clean (111) surface of platinum, one impact of a neutral 14.3 eV Xe atom, angle to normal: 45°, impact parameters: 1.69 Å and 0.41 Å (two top-layer Pt atoms), slab temperature: 0 K, depth origin: topmost host atom, positive downward / r²SCAN molecular dynamics (remark: one trajectory, not a mean) / distance between the projectile and the closest atom at time 1.3 fs: 4.45 Å / distance between the projectile and the closest atom at time 16.5 fs: 4.05 Å / distance between the projectile and the closest atom at time 30.6 fs: 3.47 Å / distance between the projectile and the closest atom at time 44.8 fs: 2.91 Å / distance between the projectile and the closest atom at time 59 fs: 2.42 Å / distance between the projectile and the closest atom at time 74.2 fs: 2.10 Å